Calculated properties

crystal & symmetry & system & theory & calculated minimum vertical band gap [eV] \\
\hline
rhombohedral Mg2Cd2Se3Te(11-20) surface & R3m, no. 160 & 4.3 Å thin film & HSE & 3.334 \\
orthorhombic ordered Mg0.5Hg0.5S(100) surface & Pna21, no. 33 & 3.5 Å thin film & HSE & 3.091 \\